DFT results

According to DFT-PBEsol, intermetallic HfMn2Co2Zn in No. 44 (1/1 superlattice) (remark: not the ground state) has a Poisson's ratio (Hill) of 0.314, a longitudinal sound velocity vl (polycrystalline) of 5.410 km s⁻¹, a transverse sound velocity vt of the polycrystalline aggregate of 2.816 km s⁻¹ and a Debye temperature (elastic) of 404.7 K.
At the DFT-r2SCAN level, Nb2Fe in I4/mmm shows a Poisson's ratio (Hill) of 0.356, a longitudinal sound velocity vl (polycrystalline) of 5.404 km s⁻¹, a transverse sound velocity vt of the polycrystalline aggregate of 2.557 km s⁻¹ and a Debye temperature (elastic) of 339.7 K.
According to DFT-PBEsol, intermetallic HfMn4Zn in No. 216 has a Poisson's ratio (Hill) of 0.335, a longitudinal sound velocity vl (polycrystalline) of 5.696 km s⁻¹, a transverse sound velocity vt of the polycrystalline aggregate of 2.835 km s⁻¹ and a Debye temperature (elastic) of 407.7 K.
According to DFT (LDA), LiIr2Si in Fm-3m has a Poisson's ratio (Hill) of 0.272, a longitudinal sound velocity vl (polycrystalline) of 5.552 km s⁻¹, a transverse sound velocity vt of the polycrystalline aggregate of 3.106 km s⁻¹ and a Debye temperature (elastic) of 451.8 K.
According to DFT-HSE06, the iron cobalt ruthenium germanide FeCoRuGe in No. 216 (1/1 superlattice) has a Poisson's ratio (Hill) of 0.319, a longitudinal sound velocity vl (polycrystalline) of 5.865 km s⁻¹, a transverse sound velocity vt of the polycrystalline aggregate of 3.027 km s⁻¹ and a Debye temperature (elastic) of 433.3 K.
At the DFT (LDA) level, intermetallic MgVIrZn in No. 216 shows a Poisson's ratio (Hill) of 0.356, a longitudinal sound velocity vl (polycrystalline) of 5.014 km s⁻¹, a transverse sound velocity vt of the polycrystalline aggregate of 2.369 km s⁻¹ and a Debye temperature (elastic) of 331.9 K.
According to MACE-MPA-0 (machine-learned potential), Ni3Li in Pm-3m has a Poisson's ratio (Hill) of 0.325, a longitudinal sound velocity vl (polycrystalline) of 5.375 km s⁻¹, a transverse sound velocity vt of the polycrystalline aggregate of 2.739 km s⁻¹ and a Debye temperature (elastic) of 411.0 K.
According to DFT-PBEsol, Mn5Fe in Cmmm (remark: doubtful) has a Poisson's ratio (Hill) of 0.237, a longitudinal sound velocity vl (polycrystalline) of 6.532 km s⁻¹, a transverse sound velocity vt of the polycrystalline aggregate of 3.835 km s⁻¹ and a Debye temperature (elastic) of 576.6 K.
According to DFT-r2SCAN, fluorite-type Al2Pt has a Poisson's ratio (Hill) of 0.359, a longitudinal sound velocity vl (polycrystalline) of 5.016 km s⁻¹, a transverse sound velocity vt of the polycrystalline aggregate of 2.354 km s⁻¹ and a Debye temperature (elastic) of 306.1 K.
According to EAM (force field), PtCo3 in Pm-3m has a Poisson's ratio (Hill) of 0.371, a longitudinal sound velocity vl (polycrystalline) of 4.522 km s⁻¹, a transverse sound velocity vt of the polycrystalline aggregate of 2.049 km s⁻¹ and a Debye temperature (elastic) of 301.6 K.